PBEsol+U run on NaY2OsO6 in #14 (remark: without LO-TO splitting) finished: highest-frequency Γ mode without LO–TO splitting = 709 cm⁻¹
r2SCAN meta-GGA run on Zn3BeSe4 in P-43m finished: temperature coefficient of the valence band edge at 300 K (fixed lattice) = 0.17 meV/K, VBM ZPR (fixed lattice) = 44 meV, VB edge energy shift ΔEv at 300 K excluding lattice expansion = 78 meV